Simulation summary

rev-vdW-DF2 gives Rh(CH2CHCH2)(CO) adsorbed on Al/Rh-terminated RhAl(110) (remark: this method missed its lab check) an E_f (vs. Rh(s), CH4(g), H2O(g), H2(g)) of 3.44 eV.
r2SCAN on HSE06 geometries gives a Ga vacancy defect in InGaZnO4 [P2/m] (Ga and Zn ordered in rows, charge -2, spin 1/2, about Cs symmetry, nucleus: O with 2 Zn at 1.97 Å and 1 Ga at 2.15 Å, with the most spin) (remark: this charge is never the stable one; a lower, rearranged state exists; the state is in doubt) a ¹⁷O nuclear quadrupole coupling e²Qq/h of -11.9 MHz and an integrated spin magnetization in the atom's Voronoi volume of 0.761 electrons.
vdW-DF2 gives HNEtMe adsorbed on bare Ru(0001) (intact molecule, surface coverage 0.99 nm^-2) a shortest adsorbate–surface N–Ru distance of 2.38 angstrom.
r2SCAN meta-GGA gives Ag_Ru in a-Ru50Ta50 (unweighted average over sites) (remark: not checked against measurements; a learned potential made the glass; only 2 sites gave a value) an energy of substitution with Ag and Ru chemical potentials taken from the bulk elements of 1.47 eV.
LAK on r2SCAN geometries predicts that an O atom (neighbours Ga at 1.87 Å (which has 5 O), Zn at 1.94 Å (4 O), Zn at 2.02 Å (5 O), Zn at 2.33 Å (5 O); 2.52 Å from the defect) at interstitial H (charge 0; as H on metal; nearest metals Zn at 1.8 Å, Zn at 1.8 Å, Zn at 2.1 Å, Zn at 2.4 Å and Ga at 3.0 Å) in amorphous In-Ga-Zn-O (In:Ga:Zn = 1:3:6) (remark: a learned potential made the glass; the structure isn't a minimum in HSE06; this form is never the stable one in HSE06) has a ¹⁷O a_iso of -18.6 MHz, a ¹⁷O hyperfine principal value (smallest in magnitude) of -2.8 MHz, an intermediate-magnitude ¹⁷O A-tensor principal component of -3.0 MHz and a ¹⁷O hyperfine coupling Azz (largest-magnitude principal value) of -49.9 MHz.
B3LYP-D4/C-PCM with no outer waters predicts that [ReO3(H3SiO4)(H2O)2] in water (distorted octahedral, singlet, ligand bound by 1 O, protonated at O ×3; ligand, in any protonation state: silicate) has a highest harmonic vibrational frequency of 3820 cm^-1.
r2SCAN meta-GGA gives the fcc Cu(111) / δ-Ni2Si(010) junction (stacking from bottom to top, 20:3 coincidence cell, strain ≤ 2.3%, close-packed rows rotated by 1° from one crystal to the next) (remark: an idealized interface) an interplanar distance across the Cu/Ni2Si interface (Cu lower, Ni2Si upper) of 2.09 angstrom, a smallest Cu–Si spacing between the lower Cu and the upper Ni2Si of 2.30 angstrom and a smallest Cu–Ni spacing between the lower Cu and the upper Ni2Si of 2.35 angstrom.
RPBE//r2SCAN+rVV10 gives the reaction O-H* + SiMe(OMe)3 → O-SiMe(OMe)2* + MeOH (first ligand exchange) on hydroxylated α-cristobalite SiO2(101) with 4.9 single silanols per nm² (1.63 nm² supercell) (remark: not checked against measurements) an adsorption energy before reaction, E(adsorbed) − E(separated) of 0.02 eV, a reaction energy with both reactants and products at infinite separation of -0.24 eV, a best-site reaction energy including product desorption, from separated reactants to separated products (best of the sites found) of -0.24 eV, a reaction energy excluding product desorption (separated reactants to adsorbed products) of -0.16 eV and an E_des of the gaseous product of -0.08 eV.
HSE06 ΔSCF predicts that a Si atom (bonded to 1 H at 1.48 Å, 1 O at 1.66 Å and 2 Si at 2.31 to 2.33 Å; 0.6 Å into the Si from the Si/SiO2 interface at the channel's upper face) in a stack of Hf0.5Zr0.5O2/SiO2/(001) Si heterostructure (remark: atoms' shifts narrowly missed their lab check; one small model of the interface; the frozen core made Si's shifts 12% too large in test molecules) has a ΔBE(Si 2p) vs. the mean in the Si interior of 0.94 eV.
HSE06 ΔSCF gives an O atom (bonded to 1 Ga at 1.90 Å, 1 In at 2.13 Å and 1 Hf at 2.17 Å; 3.6 Å from the defect's centre; 1.9 Å into the amorphous In3GaZn2O8 from the interface) at N on O's site with added H (charge +2; 1.6 Å into the amorphous In3GaZn2O8 from the interface) in a stack of amorphous HfO2 on amorphous In3GaZn2O8 (remark: atoms' shifts narrowly missed their lab check; one small model of the interface; includes a wider rearrangement of the stack; a lower structure may be missing) an oxygen 1s binding energy minus its average over the interior of the amorphous In3GaZn2O8 lacking the defect of -0.15 eV.
ωB97X-D3(BJ) gives gaseous NbCl2 (name: niobium dichloride) a Nb partial atomic charge (Hirshfeld) of 0.48 e, a Hirshfeld charge on each Cl atom of -0.24 e, a spin population (Hirshfeld) of the niobium atom of 2.93 and a Hirshfeld atomic spin population of each Cl of 0.03.
TASK predicts that an O vacancy near the interface of amorphous Al2O3 on amorphous SiO2 (1.7 Å into the amorphous SiO2 from interface 1, at a site bonded to 2 Si) (remark: one site in one model; not converged with the cell's size; the same calculation in HSE06 missed its lab check) has an effective correlation energy U for defect charge q = +1 of -0.58 eV.
RPBE//rev-vdW-DF2 predicts that the reaction Ti(HBr)N* → TiN* + HBr* on N/Ti-terminated TiN(100) (remark: freeing the products takes more than this barrier; only an estimate, as no saddle converged; a reactant or product has no intact minimum) has an activation barrier relative to the adsorbed reactant of 0.29 eV.
HSE06-D3(BJ)//r2SCAN+rVV10 gives the reaction SiHCl(g) + H* → SiH2Cl* (insertion in a surface bond) at a surface Si atom on hydrogen-covered 4H-SiC(0001) (0.98 nm² supercell) (remark: not checked against measurements) an adsorption energy before reaction, E(adsorbed) − E(separated) of -0.63 eV and a reaction energy with the separated reactants as the zero of energy, to the product of -2.21 eV.
HSE06 on r2SCAN+rVV10 geometries gives neodymium-doped HfO2 in the polar Pca2_1 phase, Nd on 6.25% of cation sites with compensating V_O on 1.56% of O sites (unstressed, one Hf30Nd2O63 SQS, uniform polarization inversion, polar → tetragonal → reversed polar) (remark: not checked against measurements; the tetragonal structure is distorted) a polarization reversal barrier of 50.2 meV per formula unit.
PBEsol on r2SCAN+rVV10 geometries predicts that perovskite CaTiO3 with 1 Sc and 1 Nb both substituting for Ti per 8 formula units (most stable configuration found, fully relaxed, P1 symmetry, pseudocubic a ≤ b ≤ c) (remark: not checked against measurements) has an a-axis Born effective charge averaged over the Nb atoms of 7.84 e, an average Z*bb(Nb) of 7.88 e, an avg. Nb Born effective charge (BEC, cc component) of 6.86 e, an a-axis Born effective charge averaged over the Sc atoms of 4.97 e, an average Z*bb(Sc) of 5.03 e and an avg. Sc Born effective charge (BEC, cc component) of 4.81 e.
r2SCAN meta-GGA predicts that Cl substituting for O paired with an O vacancy defect in baddeleyite (ZrO2) (charge state +3, at the O site coordinated by 3 Zr at 2.05–2.16 Å) (remark: such values missed their lab check) has an initial-state O 1s core-level binding energy shift relative to the pristine crystal for an atom 4.2 Å from the defect center of 0.74 eV and an initial-state O 1s core-level binding energy shift relative to the pristine crystal for an atom 4.8 Å from the defect center of 0.78 eV.
ωB97M-V/SMD//B3LYP-D4 predicts that HO2⁻-mediated Si–H bond oxidation of the Si model cluster SiH(SiH3)2–H in water (1 further explicit water, etchant at 1 mol/L, multistep oxidation) (remark: this method missed its lab check; the change with temperature is unreliable; probably too high, as this functional overestimates saddles with a long O-O bond; with so few waters the separated reactants lie too high, so the etchant seems too reactive) has a ΔG‡ at 80 °C (maximum rise in G from the reactants or any prior minimum) of 80.8 kJ mol⁻¹ and a lg(k/s⁻¹) per bond from Eyring theory at 80 °C and c(etchant) = 1 mol/L of 0.9.
rev-vdW-DF2 on r2SCAN+rVV10 geometries predicts that the reaction P-O + HCl → P-Cl + H-O of one molecule with one P-O bond in Si32P4O74 model of phosphosilicate glass with one phosphorus atom per eight silicon atoms (one site chosen for a low-lying TS, bond length 1.58 Å, attacked P neighbors: 4 O, leaving O neighbors: 1 P + 1 Si, P–O–Si angle: 137°) (remark: the same calculation in r2SCAN+rVV10 missed its lab check on reaction energies; the glass is a bond-switching model) has an E(product) − E(empty glass) − E(free molecule) of 0.09 eV.
r2SCAN+rVV10 gives gallium-doped wurtzite Al0.75Sc0.25N (8.33% of cation sites) ((0001) film, -3% biaxial strain, Al32Sc12Ga4N48 SQS cell, homogeneous polarization switching via the h-BN-like structure) a VTS per cation of 19.97 Å³, a lattice parameter ratio c/a of the transition-state structure of 1.508 and a theoretical Eg (at the transition state) of 2.41 eV.
rev-vdW-DF2 gives NH* on Al/Ru-terminated RuAl(110) (supercell area of 1.01 nm²) an eΦ at an adsorbate coverage of 7.9 per nm² of 3.48 eV, a layer-averaged Bader charge of the adsorbates at a surface density of 7.9 nm⁻² of -1.11 e, an eΦ at an adsorbate coverage of 9.9 per nm² of 3.32 eV, a layer-averaged Bader charge of the adsorbates at a surface density of 9.9 nm⁻² of -1.10 e, an eΦ at an adsorbate coverage of 11.8 per nm² of 2.98 eV and a layer-averaged Bader charge of the adsorbates at a surface density of 11.8 nm⁻² of -1.06 e.
r2SCAN+rVV10 predicts that SiHMe(OEt)2 adsorbed on bare Cu(111) (intact molecule, surface coverage 0.67 nm^-2) has a shortest adsorbate–surface O–Cu distance of 2.20 angstrom, a shortest adsorbate–surface H–Cu distance of 1.76 angstrom, a largest-magnitude change in Si-H bond length on adsorption (signed) of 0.040 angstrom, a largest-magnitude change in C-O bond length on adsorption (signed) of 0.027 angstrom and a largest-magnitude change in Si-O bond length on adsorption (signed) of 0.021 angstrom.
a collision-limit estimate on ωB97M(2)//PBE0-D3(BJ) with Lindemann falloff predicts that the gas-phase reaction Al(CH3CH(CH3)O)I2 → AlI2 + CH3CH(CH3)O (remark: not checked against measurements) has an upper bound on the rate constant as log10(k/s⁻¹), 300 °C, 100 Pa N2 of -23.1.
HISS + transition-state theory with a kT/h prefactor predicts that a Si dangling bond with back-bonds to two Si and one O near the interface between SiO2 and Si0.75Ge0.25(001) pseudomorphic to Si (0.7 Å into the Si0.75Ge0.25 from interface 2, total charge 0, reaction: Si-H → H in one of that atom's back bonds) (remark: one path at one site in one model; the same calculation in HSE06 missed its lab check) has a common logarithm of the forward rate coefficient in s⁻¹, with zero-point correction, at 125 °C of -14.0 and a common logarithm of the forward rate coefficient in s⁻¹, with zero-point correction, at 400 °C of -2.8.